Simulation summary

With r2SCAN+rVV10, we obtain for the TiO$_{2}$-terminated (001) face of tetragonal SrTiO$_{3}$, bare to begin with, after each of 7.4 O per nm² is replaced by 2 Cl (1.21 nm² cell) (remark: a rebuilt layer, which a real surface needn't reach; from a provisional projection) an ICOHP_avg,before of retained Sr–O back bonds for surface Sr that ends up bonded to 2 added Cl of -0.58 eV and a mean ICOHP of the intact Sr–O back bonds after modification, for surface Sr bonded to 2 added Cl of -0.57 eV.